DFT results

With DFT-r2SCAN, we obtain for the (110) surface of fluorite-type Al₂Cu [Fm3̄m] (t_film = 4.1 Å) a theoretical VBM–CBM gap of 0.00 eV. Measurements on bulk Al2Cu (Al2Cu type, I4/mcm) find a band gap of 0 eV (a metal, no gap).

Calculations on the (11-20) surface of NaSbTe2 [R-3m] (4.4 Å film) with DFT-PBEsol yield a mean nearest-neighbour distance of 2.847 angstrom, a film thickness measured between the outermost atomic centers of 1.907 angstrom and a smallest interatomic separation of 2.773 angstrom.

Calculations on a neutral germanium-on-silicon antisite (6-fold site) in GeSi₂N₄ [R3m] (28-atom host supercell) with GLLB-SC yield a theoretical largest energy gap near the Fermi level of 4.398 eV and a theoretical gap between the highest occupied and lowest unoccupied levels of 4.398 eV.

Calculations on the (11-20) surface of 1H-CaAlSi [P-6m2] (10.5 Å film) with DFT-PBE yield a work function Φ of 4.11 eV.